| Compound | Symmetry | Case | Theory | Slab thickness between the outermost non-H nuclei [Å] | Smallest separation between two non-hydrogen atoms [Å] |
|---|---|---|---|---|---|
| Si2GeSn | R3m | (11-20) surface, 8.3 Å film, hydrogen-capped | r²SCAN | 6.334 | 2.391 |
| tetragonal GeSi5 | I-4m2 | (1 0 0) surface plane, 5.8 Å thick hydrogen-passivated film | GGA-PBEsol | 3.883 | 2.344 |
| lonsdaleite (C) | P63/mmc | (0001) surface, 10.4 Å film, hydrogen-capped | GGA-PBEsol | 8.806 | 1.525 |
| trigonal Ge5Si | P3m1 | (11-20) surface plane, 8.1 Å thick hydrogen-passivated film | GGA-PBE | 6.029 | 2.411 |
| trigonal SiGe | P-3m1 | (11-20) surface plane, 5.9 Å thick hydrogen-passivated film | GGA-PBE | 3.986 | 2.361 |
| 2H-SiC | P63mc | (10-10) surface plane, 10.7 Å thick hydrogen-passivated film | GGA-PBEsol | 8.834 | 1.872 |
| orthorhombic SnGeSi4 | Imm2 | (0 1 0) surface plane, 4.0 Å thick hydrogen-passivated film | GGA-PBEsol | 2.106 | 2.334 |
| R8 Sn | - | (11-20) surface plane, 7.0 Å thick hydrogen-passivated film | GGA-PBEsol | 5.701 | 2.805 |
| trigonal SnGe | P3m1 | (11-20) surface plane, 6.5 Å thick hydrogen-passivated film | GGA-PBEsol | 4.639 | 2.462 |
| orthorhombic GeSi3 | Pmn21 | (1 0 0) surface plane, 5.8 Å thick hydrogen-passivated film | GGA-PBEsol | 3.871 | 2.340 |
| Si | - | (0 0 1) surface plane, 13.7 Å thick hydrogen-passivated film | GGA-PBE | 12.26 | 2.356 |
| Ge4Si | C2/m | (100) surface, 5.8 Å film, hydrogen-capped | GGA-PBE | 4.622 | 2.420 |
| orthorhombic SnSi | Pmma | (1 0 0) surface plane, 6.4 Å thick hydrogen-passivated film | GGA-PBE | 4.461 | 2.368 |
| Ge | - | (0 0 1) surface plane, 7.1 Å thick hydrogen-passivated film | GGA-PBEsol | 5.590 | 2.441 |
| Ge3Si | P3m1 | (11-20) surface, 10.0 Å film, hydrogen-capped | GGA-PBE | 8.018 | 2.414 |
| trigonal Si3GeSn2 | P3m1 | (11-20) surface plane, 6.3 Å thick hydrogen-passivated film | GGA-PBE | 4.271 | 2.351 |